First-principles data

G0W0@ωB97X-D3(BJ)//ωB97X-D3(BJ) run on gaseous AlMe2(CH2Ph), name: (benzyl)dimethylaluminium (remark: not checked against measurements) finished: ionisation energy of occupied level 2, counted from the highest, degenerate levels grouped = 9.2 eV, ionisation energy of occupied level 3, counted from the highest, degenerate levels grouped = 10.1 eV, ionisation energy of occupied level 4, counted from the highest, degenerate levels grouped = 10.4 eV, ionisation energy of occupied level 5, counted from the highest, degenerate levels grouped = 12.0 eV, ionisation energy of occupied level 6, counted from the highest, degenerate levels grouped = 12.3 eV, ionisation energy of occupied level 7, counted from the highest, degenerate levels grouped = 13.5 eV
G0W0@ωB97X-D3(BJ)//ωB97X-D3(BJ) run on gaseous TeOF4, name: tetrafluorooxotellurium (remark: not checked against measurements) finished: ionisation energy of occupied level 2, counted from the highest, degenerate levels grouped = 13.4 eV, ionisation energy of occupied level 3, counted from the highest, degenerate levels grouped = 15.1 eV, ionisation energy of occupied level 4, counted from the highest, degenerate levels grouped = 16.0 eV, ionisation energy of occupied level 5, counted from the highest, degenerate levels grouped = 16.5 eV, ionisation energy of occupied level 6, counted from the highest, degenerate levels grouped = 17.4 eV, ionisation energy of occupied level 7, counted from the highest, degenerate levels grouped = 18.1 eV
G0W0@ωB97X-D3(BJ)//ωB97X-D3(BJ) run on gaseous InCl3(PH3), name: trichloro(phosphine)indium (remark: not checked against measurements) finished: ionisation energy of occupied level 2, counted from the highest, degenerate levels grouped = 11.5 eV, ionisation energy of occupied level 3, counted from the highest, degenerate levels grouped = 12.5 eV, ionisation energy of occupied level 4, counted from the highest, degenerate levels grouped = 12.8 eV, ionisation energy of occupied level 5, counted from the highest, degenerate levels grouped = 15.2 eV, ionisation energy of occupied level 6, counted from the highest, degenerate levels grouped = 16.0 eV, ionisation energy of occupied level 7, counted from the highest, degenerate levels grouped = 23.1 eV
G0W0@ωB97X-D3(BJ)//ωB97X-D3(BJ) run on gaseous InMe2(tBu), name: (tert-butyl)dimethylindium (remark: not checked against measurements) finished: ionisation energy of occupied level 2, counted from the highest, degenerate levels grouped = 9.2 eV, ionisation energy of occupied level 3, counted from the highest, degenerate levels grouped = 11.6 eV, ionisation energy of occupied level 4, counted from the highest, degenerate levels grouped = 12.3 eV, ionisation energy of occupied level 5, counted from the highest, degenerate levels grouped = 13.0 eV, ionisation energy of occupied level 6, counted from the highest, degenerate levels grouped = 13.5 eV, ionisation energy of occupied level 7, counted from the highest, degenerate levels grouped = 13.7 eV
G0W0@ωB97X-D3(BJ)//ωB97X-D3(BJ) run on gaseous AlMe(PH3), name: methyl(phosphine)aluminium (remark: not checked against measurements) finished: ionisation energy of occupied level 2, counted from the highest, degenerate levels grouped = 10.4 eV, ionisation energy of occupied level 3, counted from the highest, degenerate levels grouped = 12.4 eV, ionisation energy of occupied level 4, counted from the highest, degenerate levels grouped = 13.4 eV, ionisation energy of occupied level 5, counted from the highest, degenerate levels grouped = 14.4 eV, ionisation energy of occupied level 6, counted from the highest, degenerate levels grouped = 21.4 eV, ionisation energy of occupied level 7, counted from the highest, degenerate levels grouped = 21.6 eV
G0W0@ωB97X-D3(BJ)//ωB97X-D3(BJ) run on gaseous GaHMe2, name: hydridodimethylgallium (remark: not checked against measurements) finished: ionisation energy of occupied level 2, counted from the highest, degenerate levels grouped = 10.4 eV, ionisation energy of occupied level 3, counted from the highest, degenerate levels grouped = 13.9 eV, ionisation energy of occupied level 4, counted from the highest, degenerate levels grouped = 14.2 eV, ionisation energy of occupied level 5, counted from the highest, degenerate levels grouped = 14.5 eV, ionisation energy of occupied level 6, counted from the highest, degenerate levels grouped = 22.0 eV, ionisation energy of occupied level 7, counted from the highest, degenerate levels grouped = 25.8 eV
G0W0@ωB97X-D3(BJ)//ωB97X-D3(BJ) run on gaseous AlMe2(CH2tBu), name: dimethyl(neopentyl)aluminium (remark: not checked against measurements) finished: ionisation energy of occupied level 2, counted from the highest, degenerate levels grouped = 10.0 eV, ionisation energy of occupied level 3, counted from the highest, degenerate levels grouped = 11.4 eV, ionisation energy of occupied level 4, counted from the highest, degenerate levels grouped = 11.9 eV, ionisation energy of occupied level 5, counted from the highest, degenerate levels grouped = 12.8 eV, ionisation energy of occupied level 6, counted from the highest, degenerate levels grouped = 12.9 eV, ionisation energy of occupied level 7, counted from the highest, degenerate levels grouped = 13.6 eV
G0W0@ωB97X-D3(BJ)//ωB97X-D3(BJ) run on gaseous Zn(CH2tBu)Cl, name: chloro(neopentyl)zinc (remark: not checked against measurements) finished: ionisation energy of occupied level 2, counted from the highest, degenerate levels grouped = 11.2 eV, ionisation energy of occupied level 3, counted from the highest, degenerate levels grouped = 11.8 eV, ionisation energy of occupied level 4, counted from the highest, degenerate levels grouped = 12.3 eV, ionisation energy of occupied level 5, counted from the highest, degenerate levels grouped = 12.7 eV, ionisation energy of occupied level 6, counted from the highest, degenerate levels grouped = 13.3 eV, ionisation energy of occupied level 7, counted from the highest, degenerate levels grouped = 14.0 eV
G0W0@ωB97X-D3(BJ)//ωB97X-D3(BJ) run on gaseous Sn(SiCl3)Cl3, name: trichloro(trichlorosilyl)tin (remark: not checked against measurements) finished: ionisation energy of occupied level 2, counted from the highest, degenerate levels grouped = 12.0 eV, ionisation energy of occupied level 3, counted from the highest, degenerate levels grouped = 12.4 eV, ionisation energy of occupied level 4, counted from the highest, degenerate levels grouped = 12.5 eV, ionisation energy of occupied level 5, counted from the highest, degenerate levels grouped = 12.9 eV, ionisation energy of occupied level 6, counted from the highest, degenerate levels grouped = 12.9 eV, ionisation energy of occupied level 7, counted from the highest, degenerate levels grouped = 13.5 eV
G0W0@ωB97X-D3(BJ)//ωB97X-D3(BJ) run on gaseous GaMe2(nPr), name: dimethyl(propyl)gallium (remark: not checked against measurements) finished: ionisation energy of occupied level 2, counted from the highest, degenerate levels grouped = 9.7 eV, ionisation energy of occupied level 3, counted from the highest, degenerate levels grouped = 12.0 eV, ionisation energy of occupied level 4, counted from the highest, degenerate levels grouped = 12.0 eV, ionisation energy of occupied level 5, counted from the highest, degenerate levels grouped = 12.7 eV, ionisation energy of occupied level 6, counted from the highest, degenerate levels grouped = 13.6 eV, ionisation energy of occupied level 7, counted from the highest, degenerate levels grouped = 13.8 eV